formula & system & theory & remark & Cu 2p3/2 BE (vs. E_F, one-point calibration to experiment) [eV] & Cu 2p3/2 BE shift from the substrate signal [eV] \\
\hline
bare Cu(111) & surface Cu atom (bonded to 9 Cu, and to Si of the adsorbate; level with the adsorbate-free surface's top heavy atom; Cu-Cu 2.49 to 2.59 Å, Cu-adsorbate Si 2.36 Å; one of 2 alike) beside reacted Si2H6 (split into 2 × SiH3 (on Cu)), coverage 1.14 per nm² & RPBE ΔSCF on r²SCAN+rVV10 geometries & its lab check passed, but had no case like this; other products may be lower & 932.98 & 0.17 \\